Simulation summary

| compound | case | functional | remark | initial-state O 1s binding-energy shift (relative to its element's mean in the defect-free film) [eV] | initial-state O 1s binding-energy shift (relative to the same atom without the defect) [eV] |
|---|---|---|---|---|---|
| amorphous In-Ga-Zn oxide (In:Ga:Zn = 3:1:1) | O atom (of a hydroxyl; neighbours Ga at 1.88 Å (which has 4 O), Ga at 2.02 Å (5 O); H at 0.975 Å; 0.97 Å from the defect) at interstitial H (charge -1; as a hydroxyl; nearest metals Ga at 2.4 Å, Ga at 2.4 Å, In at 3.0 Å, In at 3.0 Å and Zn at 3.3 Å) | r2SCAN meta-GGA | not checked against measurements; a learned potential made the glass; metals trap two of the electrons, and in HSE06 such forms are almost never as stable as charge +1; includes a lasting rearrangement of the glass; without the cell's charged background, about 0.2 eV higher per unit of positive charge; with the core hole its sign may differ | 0.18 | -0.14 |